First-principles data

When TbB3O6 [P21] is calculated with PBE, the density is 5.50 g/cm³.